DFT results

According to r2SCAN, BaFe2In9 [No. 191] has a shortest Fe–In distance of 2.57 Å and a shortest Ba–In distance of 3.85 Å.